* YGe [I41/amd, No. 141], (103) face, terminated by Y over Y and 2 Ge: DFT-r2SCAN surface relaxation Δz of the outer Y atoms (relative to the slab center, outward positive) -0.15 Å
* CuC5N2H5I [P-1, No. 2]: DFT-HSE06 theoretical monolayer band gap 1.29 eV
* PbxCa1−xSe (x = 0.244) [Fm-3m, No. 225], disordered solid solution: r2SCAN+rVV10 average volume per atom 26.7 Å³ per atom
* Be2Te7Cl6 [Pnnm, No. 58], S-on-Cl substitution (SCl), site 8h at 0.14 0.15 0.15, in equilibrium with the phases into which the crystal would decompose: r2SCAN+rVV10 with HSE06 band edges defect formation enthalpy with the Fermi energy at midgap 0.66 eV
* Sb2Te3 [C2/m, No. 12], H interstitial (H_i): r2SCAN+rVV10 with HSE06 band edges (remark: further charges may be stable) (-1/+1) transition level above the valence band 0.42 eV, (-1/+1) transition level below the conduction band 0.10 eV
* Fe3CoSi4 [R3, No. 146], (10-11) face, terminated by FeSi over Si: DFT-r2SCAN E_vac − EF 4.42 eV
* HgZnS2 [Cm, No. 8], S-on-Hg antisite defect (SHg), site 2a at 0 0 0: r2SCAN with HSE06 band edges (remark: further charges may be stable) (+1/+2) double donor level above the valence band 0.09 eV, (+1/+2) double donor level below the conduction band 1.43 eV, (0/+1) donor level above the valence band 0.70 eV, donor ionization energy (0/+1) 0.82 eV
* Li2CuAs [P63/mmc], (0001) surface, ending in Li over CuAs: DFT-r2SCAN specific surface energy 0.41 J m-2